RbKH4N2 (Pm), uniaxially strained by -0.75% along [100] by PET-OMAD-S (machine-learned potential) -> ΔE vs. the undeformed cell 0.053 meV/atom, applied uniaxial stress (σ > 0 for tension) -0.166 GPa
Hf6CN5 (C2/m), uniaxially strained by -1.6% along [100] by PET-OMAD-S (machine-learned potential) -> ΔE vs. the undeformed cell 4.747 meV/atom, applied uniaxial stress (σ > 0 for tension) -8.363 GPa